Task: estimate the HSE06 on r2SCAN geometries result for an O atom (neighbours Ga at 1.84 Å (which has 4 O), Ga at 1.88 Å (4 O), Ga at 1.97 Å (3 O); 3.52 Å from the defect) at an O vacancy (charge 0; the missing O was bonded to 1 Ga and 3 Zn; nearest metals Ga at 1.6 Å, Zn at 1.7 Å, Zn at 2.6 Å, Zn at 2.8 Å and Ga at 3.2 Å) in non-crystalline Ga-Zn oxide of metal composition Ga:Zn = 1:5 (remark: such values missed their lab check; a learned potential made the glass).
Answer: C_Q(¹⁷O) 4.75 MHz and EFG tensor asymmetry 0.31

Task: estimate the HISS result for Ge(Hf) in HfZrO4 (space group #7) (total spin moment of 1 μB in the -1 charge state and 0 μB in the -2 charge state) (remark: one charge is never the lowest (negative U); the host also self-traps holes; such values missed their lab check).
Answer: Eem for hole capture at q = -2 (vertical, if radiative) 2.87 eV and E_abs for hole photoemission to the valence band from q = -1 (vertical) 5.66 eV